Simulation summary

Compound, Space group, Functional, Result
Sr2SF2, "P-3m1, No. 164", HSE, calculated direct band gap 4.65 eV; calculated band gap with SOC 4.59 eV
V6FeGa, Pm-3, r²SCAN, 3d-projected local density of states at the Fermi level per eV per vanadium atom 0.71; 3d-projected local density of states at the Fermi level per eV per iron atom 0.43; 4s-projected local density of states at the Fermi level per eV per gallium atom 0.015; 4p-projected local density of states at the Fermi level per eV per gallium atom 0.096
PdRhP, "F-43m, No. 216", r²SCAN, unscreened Drude ħω_p 5.42 eV; lowest-energy plasmon 21.04 eV; −ε1/ε2 at 633 nm 0.27; fraction of incident sunlight absorbed by an opaque specimen 43 %; luminous transmittance of a 10 nm thick film 34 %; interband ε2 averaged over 800–2500 nm 22
PtIrLa, "Imma, No. 74", r²SCAN, shortest Ir–Ir bond length 2.46 Å; first-neighbor distance r(Ir–Pt) 2.53 Å; first-neighbor distance r(La–Ir) 3.22 Å
AlZn5Ni6, "P2/m, No. 10", r²SCAN, average QTAIM charge of Ni -0.47 e; average QTAIM charge of Zn 0.20 e; average QTAIM charge of Al 1.84 e
Cu4BaS4, "I4/m, No. 87", r²SCAN, mean atomic volume 19 Å³/atom
Ga2InMg, "P4/mmm, No. 123", r²SCAN, plasma energy 9.50 eV; root-mean-square Fermi velocity 14.4 ×10⁵ m/s; ρ0λ product 8.11 ×10⁻¹⁶ Ω m²; minimum plasma frequency 9.36 eV; maximum plasma energy ħω_p 9.57 eV; figure of merit ρλ along the optimal transport axis 7.99 ×10⁻¹⁶ Ω m²
PbHBrF2, "P2_1/m, No. 11", r²SCAN, lead electric field gradient (Vzz) -9.07 ×10²¹ V/m²; ηQ(Pb) 0.99; hydrogen electric field gradient (Vzz) 2.50 ×10²¹ V/m²; ηQ(H) 0.00; H NQCC (absolute value) 0.172 MHz; maximum hydrogen nuclear quadrupole resonance (NQR) frequency 0.129 MHz
RbCaZrF7, Cmcm, r²SCAN, average QTAIM charge of Rb 0.93 e; average QTAIM charge of Ca 1.70 e; average QTAIM charge of Zr 2.89 e; average QTAIM charge of F -0.79 e
GaPtRhLi, "F-43m, No. 216", r²SCAN, first-neighbor distance r(Li–Pt) 2.57 Å; first-neighbor distance r(Li–Rh) 2.57 Å; first-neighbor distance r(Rh–Ga) 2.57 Å
Ag2Se, Cmcm, r2SCAN shifted to the HSE06 gap, calculated onset energy in excess of the band gap Eg 0.39 eV; lowest photon energy with direct absorption coefficient α_dir ≥ 10 μm⁻¹ 2.09 eV; α at 589 nm (direct transitions only) 11 per μm; theoretical maximum power conversion efficiency of a 0.5 μm thick solar cell from direct absorption 24.0 %
AlCuCaGe2, "I-4m2, No. 119", r²SCAN, interband ε2 averaged over 800–2500 nm 15
C20H10F2N2O2, "P-1, No. 2", HSE, calculated bandgap 3.8 eV
Au2P2Se6, "C2/m, No. 12", r2SCAN+rVV10, 5d orbital population per Au atom (occupied states) 9.5; band center ε_5d − EF of occupied Au states -4.19 eV; 3p orbital population per P atom (occupied states) 3.1; 4p orbital population per Se atom (occupied states) 4.4; band center ε_4p − EF of occupied Se states -3.48 eV
MoTaFeO6, "P4_2nm, No. 102", r2SCAN+U, Néel temperature 82 K; TMF 141 K; Weiss temperature θW -20 K; magnon band width 76 meV; spin-wave velocity along the fastest direction 6.0 km s⁻¹; velocity of the slowest spin waves 3.2 km s⁻¹
Ag2Sc, "Cmcm, No. 63", r²SCAN, plasma energy 4.48 eV; root-mean-square Fermi velocity 5.38 ×10⁵ m/s; ρ0λ product 14.0 ×10⁻¹⁶ Ω m²; minimum plasma frequency 3.82 eV; maximum plasma energy ħω_p 4.90 eV; figure of merit ρλ along the optimal transport axis 11.1 ×10⁻¹⁶ Ω m²